First-principles data

| crystal | space group | system | expt. | method | result |
|---|---|---|---|---|---|
| ZrO2 | P42/nmc | Ga substituting for Zr, 1 in 8 | undoped ZrO2 (tetragonal, P42/nmc): band gap 5.8 eV | B1WC | calculated maximum gap around the Fermi energy 4.901 eV; calculated energy gap between occupied and unoccupied states 0.000 eV; total spin moment per cell 1 μB; largest on-site spin moment 0.122 μB |
| Li$_2$Mg$_2$BiAs | P$\bar{4}$m2 | - | - | DFT-r2SCAN | calculated maximum gap around the Fermi energy 1.021 eV; calculated energy gap between occupied and unoccupied states 1.021 eV |